DFT results

Q: What does MS1 give for Al5GaNP5 (P3m1, no. 156)?
A: The enthalpy of formation is -0.62 eV per atom.

Task: estimate the MS2 result for GeMn7 (Fm-3m, no. 225) (remark: doubtful: it includes the strain energy of another functional's geometry).
Answer: enthalpy of formation 0.30 eV per atom

Q: What does PET-OMat-S (machine-learned potential) give for MgS3TeZn3 (P3m1, no. 156)?
A: The enthalpy of formation is -0.83 eV per atom.

Task: estimate the PET-OMat-S (machine-learned potential) result for Al6RhRuW4 (P-3m1, no. 164).
Answer: enthalpy of formation -0.25 eV per atom

Task: estimate the DFT-PBEsol result for MnTe5 (Cmmm, no. 65) (remark: not the ground state).
Answer: enthalpy of formation 0.01 eV per atom

Q: What does SevenNet-l3i5 (machine-learned potential) give for Cd3Mg3Se2Te4 (Cm)?
A: The enthalpy of formation is -0.74 eV per atom.

Q: What does MS0 give for Y2ZnSb4 (P-4m2)?
A: The enthalpy of formation is -0.73 eV per atom.

Q: What does MACE-MPA-0 (machine-learned potential) give for FeNNi2Pd (P4/mmm, no. 123)?
A: The enthalpy of formation is -0.08 eV per atom.

Q: What does DFT-HSE06 give for vacancy-ordered double perovskite cesium zirconium iodide (remark: doubtful: it includes the strain energy of another functional's geometry)?
A: The enthalpy of formation is -1.49 eV per atom.

Q: What does optB88-vdW give for Mo3Rh2Cu3 (R32) (remark: doubtful: it includes the strain energy of another functional's geometry)?
A: The enthalpy of formation is 0.15 eV per atom.

Task: estimate the r2SCAN+D3(BJ) result for Al2MgO6Pb (P-3m1, no. 164).
Answer: enthalpy of formation -2.41 eV per atom

Task: estimate the DFT-PBEsol result for BCu2InSe4 (Ama2, no. 40) (remark: doubtful: it relaxed to a cell whose proportions differ from the given one's by over 8%).
Answer: enthalpy of formation -0.21 eV per atom

Q: What does r2SCAN+rVV10 give for Br14C22 (C2/m, no. 12)?
A: The enthalpy of formation is 0.18 eV per atom.

Q: What does DFT-r2SCAN give for CoO6Sc2V (R3, no. 146)?
A: The enthalpy of formation is -2.91 eV per atom.

Task: estimate the DFT-PBEsol result for Cd4MnS4Se (I-4, no. 82) (FM state).
Answer: enthalpy of formation -0.58 eV per atom

Q: What does MS2 give for NiPt3 (P4/nmm) (remark: doubtful: it includes the strain energy of another functional's geometry)?
A: The enthalpy of formation is -0.04 eV per atom.

Task: estimate the DFT-HSE06 result for AlCo2Ir2Ti2Zn (P-4m2, no. 115) (remark: doubtful: it includes the strain energy of another functional's geometry).
Answer: enthalpy of formation -0.87 eV per atom

Q: What does DFT-PBEsol give for Pb8S5Se3 (Cm, no. 8) (Cm-type order, 42% pairs of dissimilar atoms)?
A: The enthalpy of formation is -0.54 eV per atom.

As measured, V2N (P-31m) has a formation enthalpy of -264.5 kJ/mol (298 K).
Task: estimate the PBEsol+SOC result for divanadium nitride (V2N) (I41/amd, no. 141).
Answer: enthalpy of formation -1.00 eV per atom

Q: What does DFT (LDA) give for O4TiW (I41md, no. 109) (remark: doubtful: it includes the strain energy of another functional's geometry)?
A: The enthalpy of formation is -2.87 eV per atom.

Task: estimate the PET-OMat-S (machine-learned potential) result for AgAlY (P-6m2, no. 187).
Answer: enthalpy of formation -0.44 eV per atom

Task: estimate the MACE-MPA-0 (machine-learned potential) result for AlMnSc (Imma, no. 74).
Answer: enthalpy of formation -0.34 eV per atom

Task: estimate the DFT-r2SCAN result for GaInPu2 (P4/mmm, no. 123) (remark: doubtful: it relaxed to a cell whose proportions differ from the given one's by over 8%).
Answer: enthalpy of formation -0.48 eV per atom

Task: estimate the DFT (LDA) result for AsCoNi (P4/nmm, no. 129) (remark: doubtful: it includes the strain energy of another functional's geometry).
Answer: enthalpy of formation -0.26 eV per atom